PBEsol gives SiC [#136] a ΔE relative to P63mc of 90.75 meV atom⁻¹.

MACE-MPA-0 (machine-learned potential) gives KRbS5 [#8] (at a pressure of 4.5 GPa) an atomic volume of 25.0 Å^3/atom.

HSE03 predicts that Si4GeC3 [#215] (under biaxial strain of +1.6% in the (001) plane) has a DOS near E_F (about ±0.2 eV) of 0.080 states/eV per atom, a strain energy of 6.513 meV atom⁻¹ and a ⟨σ_∥⟩ (tension positive) of 5.045 GPa.

PBEsol gives CuAg2Mo [#139] a single-crystal elastic constant C13 of 153.3 GPa, a single-crystal elastic constant C33 of 213.4 GPa, a single-crystal elastic constant C44 of 86.71 GPa, a free-carrier plasma energy averaged over all directions of 3.248 eV, a basal-plane Drude plasma energy ħω_p of 3.336 eV and an unscreened plasma frequency along c of 3.062 eV.